Calculated properties

[BLYP] CsRbCa2Sb2 (space group P4mm): formation energy = -0.93 eV per atom
[r2SCAN meta-GGA] HfNb2MoO6 (space group R3): formation energy = -2.42 eV per atom
[r2SCAN meta-GGA] PdAuSn4 (space group P4/mmm): density of states within about 0.2 eV of the Fermi level = 0.354 states/eV per atom, Drude plasma energy (mean over directions) = 6.877 eV, Drude plasma energy (in the basal plane) = 6.815 eV, Drude plasma energy (along c) = 6.999 eV, resistivity times mean free path, ρλ (mean over directions) = 11.15 10⁻¹⁶ Ω m², resistivity times mean free path, ρλ (in the basal plane) = 11.31 10⁻¹⁶ Ω m²
[r2SCAN meta-GGA] Hf₂Ti₂CN₃ (space group No. 164), on the lattice of Hf2Zr2CN3: mean distance to the nearest neighbour = 2.276 Å, mean distance from the Ti site to its 6 nearest neighbours = 2.258 Å
[LAK] Ti3MoRu2 (space group P4/mmm): density of states within about 0.2 eV of the Fermi level = 0.626 states/eV per atom
[r2SCAN meta-GGA] In5ScN6 (space group P31m): calculated smallest direct gap = 0.987 eV
[HSEsol] Lu3FeSb (space group Pm-3m): volume = 24.1 Å³ per atom
[r2SCAN meta-GGA] SnHfS₂Se₂ (space group No. 5), on the lattice of SnPtS2Se2: density of states within about 0.2 eV of the Fermi level = 0.591 states/eV per atom
[r2SCAN meta-GGA] KLiCdO2 (space group P3m1): calculated band gap = 1.73 eV
[DFT (PBEsol)] MgSc2SiO6 (space group R-3): long-wavelength refractive index (mean over directions) = 2.064, birefringence (extraordinary less ordinary index) = -0.091
[DFT (PBEsol)] Cd₂HgSSe₂ (space group No. 36): volume = 27.2 Å³ per atom
[DFT (PBEsol)] lithium yttrium arsenide Li₃YAs₂ (space group No. 164): lowest optical phonon at the zone centre (negative if imaginary) = 128.8 cm⁻¹
[BLYP] aluminium orthovanadate (space group No. 216): Poisson's ratio (Hill average) = 0.387, longitudinal speed of sound in a polycrystal = 8.261 km/s, transverse speed of sound in a polycrystal = 3.541 km/s, elastic Debye temperature = 425.6 K
[HSE06 hybrid DFT] TiAgAl₂ intermetallic (space group No. 225): calculated band gap = 0.00 eV
[MACE-MPA-0 (machine-learned potential)] TiRhCo₄ intermetallic (space group No. 216): volume = 12.3 Å³ per atom
[SCAN+rVV10] CdSiN₂ (space group No. 122): calculated band gap = 2.17 eV
[rVV10] chromium(VI) fluoride (space group No. 148): lowest optical phonon at the zone centre (negative if imaginary) = 89.43 cm⁻¹
[DFT (PBEsol)] NiAu₂CuSn₂ intermetallic (space group No. 71), at 8 GPa: density of states within about 0.2 eV of the Fermi level = 0.393 states/eV per atom
[optB88-vdW] copper bismuth selenide CuBiSe₂ (space group No. 160) (remark: without LO-TO splitting): highest zone-center phonon frequency = 197 cm⁻¹
[SOGGA11] Y₂ScPt₆Pd₃ intermetallic (space group No. 12): density of states within about 0.4 eV of the Fermi level = 0.700 states/eV per atom
[HSE06 hybrid DFT] barium ruthenium hydride Ba₂RuH₆ (space group No. 225): formation energy = -0.69 eV per atom
[HSE06+D3(BJ)] sulfur(VI) oxide (space group No. 14) (remark: without LO-TO splitting): highest zone-center phonon frequency = 1563 cm⁻¹
[DD-RSH-CAM] silver rubidium vanadium oxide AgRb₂VO₄ (space group No. 121), at 2.5 GPa: calculated smallest direct gap = 6.558 eV
[DFT (PBEsol)] calcium cadmium fluoride Ca₃CdF₈ (space group No. 221): bulk modulus = 93 GPa